Calculated properties

C16H20O2 (P-1)
functional: r2SCAN+rVV10 shifted to the HSE06 gap
refractive index at long wavelengths: 1.78
electronic permittivity: 3.16
refractive index at 589 nm: 1.84
birefringence at long wavelengths: 0.363
birefringence at 589 nm: 0.436
Abbe number: 16

RaV2F6 (P-31m)
functional: r2SCAN+U
energy above hull: 29 meV/atom
density: 4.82 g/cm³
formation energy with spin-orbit coupling: -3.345 eV/atom

BiAg2GeTe4 (I-42m)
functional: r2SCAN+rVV10
field gradient Vzz (Ge): -2.70 ×10²¹ V/m²
field gradient's asymmetry (Ge): 0.00
quadrupole coupling size (Ge): 12.8 MHz
highest NQR line (Ge): 2.14 MHz
field gradient Vzz (Te): 42.5 ×10²¹ V/m²
field gradient's asymmetry (Te): 0.36

Fr2ICl (R-3m)
functional: r2SCAN+rVV10 shifted to the HSE06 gap
onset of direct absorption at 1 per μm: 4.66 eV
theoretical onset above band gap: 0.05 eV
onset of direct absorption at 10 per μm: 5.55 eV
direct absorption at 589 nm: 0.00 per μm
efficiency of an ideal solar cell 0.5 μm thick by direct absorption: 0.0 %